First-principles data

compound & symmetry & system & theory & remark & Franck–Condon energy E$_{FC}$ in final charge state -1, from the ground-state geometry of initial charge state -2 [eV] & S (q = -1, from the q = -2 geometry) & effective phonon frequency ħΩ for charge state -1 in the -1/-2 configuration coordinate diagram [meV] & Franck–Condon energy E$_{FC}$ in final charge state -2, from the ground-state geometry of initial charge state -1 [eV] & S (q = -2, from the q = -1 geometry) & effective phonon frequency ħΩ for charge state -2 in the -1/-2 configuration coordinate diagram [meV] \\
\hline
monoclinic HfO2 & P21/c & Tc on Hf's site, net spin 2 μB at charge -1 and 1 μB at charge -2 & DFT-HSE06 & such values missed their lab check & 0.88 & 18 & 41 & 0.81 & 17 & 38 \\